Computed values

SnH6S2Cl6 [P321] was studied in HSE06 with spin-orbit coupling, where its VBM spin splitting (HSE06) equals 4 meV and its valley splitting at the valence band maximum (HSE06) equals 0.000 meV.